* amorphous Ga-Zn oxide (Ga:Zn = 2:1), metal with the most spin at an O vacancy holding one H (charge 0; with one electron trapped on metals): HSE06 on r2SCAN geometries (remark: not checked against measurements; a learned potential made the glass; this method's Ga and In couplings were 30 to 70% too small in two measured radicals; the isotropic part lacks core polarization; such forms are almost never the stable ones; some sites may ionize in a larger cell; some sites aren't minima in HSE06) mean signed A_iso of ⁶⁹Ga over 25 sites where that is Ga 2624 MHz, minimum ⁶⁹Ga A_iso over 25 sites where that is Ga 1052 MHz, isotropic ⁶⁹Ga hyperfine coupling, highest of 25 sites where that is Ga 4204 MHz, 1σ of the isotropic ⁶⁹Ga HFC over 25 sites where that metal is Ga 945 MHz
* amorphous Ga-Zn oxide (Ga:Zn = 1:2), Ga atom (neighbours O at 1.88, 1.91, 1.91, 1.98 and 2.01 Å; nearest metal Zn at 2.83 Å; 4.62 Å from the defect) at an O vacancy (charge +1; the missing O was bonded to 3 Ga and 1 Zn; nearest metals Ga at 1.7 Å, Ga at 1.9 Å, Ga at 2.3 Å, Zn at 2.4 Å and Ga at 3.1 Å): HSE06 on r2SCAN geometries (remark: not checked against measurements; a learned potential made the glass; this method's Ga and In couplings were 30 to 70% too small in two measured radicals; the isotropic part lacks core polarization; this form is never the stable one in HSE06) isotropic component of the ⁶⁹Ga hyperfine coupling tensor 38.8 MHz, ⁶⁹Ga hyperfine tensor principal component with the smallest absolute value 35.6 MHz, ⁶⁹Ga hyperfine principal value (intermediate in magnitude) 36.4 MHz, ⁶⁹Ga hyperfine principal value (largest in magnitude) 44.4 MHz
* amorphous indium gallium oxide with an atomic In:Ga ratio of 1:1, Ga atom (neighbours O at 1.84, 1.86 and 1.92 Å; H at 1.57 Å; nearest metal Ga at 3.25 Å; 1.57 Å from the defect) at an O vacancy holding one H (charge 0; as H on metal; the missing O was bonded to 3 In and 1 Ga; nearest metals Ga at 2.1 Å, In at 2.5 Å, In at 2.7 Å, In at 3.2 Å and In at 3.2 Å): LAK on r2SCAN geometries (remark: not checked against measurements; a learned potential made the glass; the isotropic part lacks core polarization; this form is never the stable one in HSE06) isotropic component of the ⁶⁹Ga hyperfine coupling tensor 123 MHz, ⁶⁹Ga hyperfine tensor principal component with the smallest absolute value 115 MHz, ⁶⁹Ga hyperfine principal value (intermediate in magnitude) 116 MHz, ⁶⁹Ga hyperfine principal value (largest in magnitude) 137 MHz
* In-Ga-Zn oxide (amorphous, 1:3:6 metal atomic ratio), Ga atom (neighbours O at 1.81, 1.90 and 1.90 Å; nearest metal Ga at 2.93 Å; 2.23 Å from the defect) with the most spin in its sphere at an O vacancy holding one H (charge 0; as H on metal; the missing O was bonded to 1 Ga and 3 Zn; nearest metals Zn at 1.8 Å, Zn at 2.0 Å, Ga at 2.2 Å, Zn at 2.5 Å and Zn at 3.2 Å): HSE06 on r2SCAN geometries (remark: not checked against measurements; a learned potential made the glass; this method's Ga and In couplings were 30 to 70% too small in two measured radicals; the isotropic part lacks core polarization; this form is never the stable one in HSE06) isotropic component of the ⁶⁹Ga hyperfine coupling tensor 2276 MHz, ⁶⁹Ga hyperfine tensor principal component with the smallest absolute value 2213 MHz, ⁶⁹Ga hyperfine principal value (intermediate in magnitude) 2215 MHz, ⁶⁹Ga hyperfine principal value (largest in magnitude) 2401 MHz
* glassy InGaZnO4, Ga atom (neighbours O at 1.81, 1.81, 1.84 and 1.87 Å; nearest metal Zn at 2.98 Å; 5.05 Å from the defect) at an O vacancy holding one H (charge 0; as H on metal; the missing O was bonded to 1 In, 1 Ga and 2 Zn; nearest metals Ga at 2.0 Å, Zn at 2.2 Å, In at 2.3 Å, Zn at 2.4 Å and In at 3.5 Å): LAK on r2SCAN geometries (remark: not checked against measurements; a learned potential made the glass; it may ionize in a larger cell; the isotropic part lacks core polarization; this form is never the stable one in HSE06) isotropic component of the ⁶⁹Ga hyperfine coupling tensor 100 MHz, ⁶⁹Ga hyperfine tensor principal component with the smallest absolute value 97.0 MHz, ⁶⁹Ga hyperfine principal value (intermediate in magnitude) 97.0 MHz, ⁶⁹Ga hyperfine principal value (largest in magnitude) 106 MHz